Calculated properties

Calculations on the (11-20) face of trigonal Sr2H3I in P-3m1, #164 (10.6 Å thick film) with PBE yield a distance between the film's outermost nuclei of 9.055 Å and a shortest distance between two atoms of 2.326 Å. Calculations on the (001) face of pyrite-type HAlO2 (4.8 Å thick film) with PBEsol yield a distance between the film's outermost nuclei of 3.659 Å and a shortest distance between two atoms of 1.000 Å. Calculations on the (100) surface of SiO2 in Pna21 (5.1 Å film) with PBE (remark: doubtful) yield a distance between the film's outermost nuclei of 2.547 Å. With PBE, we obtain for the (111) face of δ-TiH2 in Fm-3m, #225 (15.3 Å thick film) a distance between the film's outermost nuclei of 14.53 Å and a shortest distance between two atoms of 1.893 Å. With PBEsol, we obtain for the (0001) face of trigonal Te (8.0 Å thick film) a distance between the film's outermost nuclei of 5.565 Å. Calculations on the (11-20) surface of BiFeO3 in R3c (10.9 Å film) with PBEsol (remark: not the ground state) yield a distance between the film's outermost nuclei of 10.31 Å and a shortest distance between two atoms of 1.771 Å. Calculations on the (010) surface of Sn2Ge3SeTe4 in Cm (8.5 Å film) with PBEsol (remark: doubtful: the k-mesh, or the interpolation on it, may be too coarse) yield a distance between the film's outermost nuclei of 6.732 Å and a shortest distance between two atoms of 2.510 Å. Calculations on the (010) face of monoclinic NaOH (8.4 Å thick film) with r2SCAN yield a distance between the film's outermost nuclei of 7.821 Å and a shortest distance between two atoms of 0.964 Å. With r2SCAN, we obtain for the (100) surface of LiC in Immm (10.9 Å film) (remark: doubtful) a distance between the film's outermost nuclei of 8.913 Å.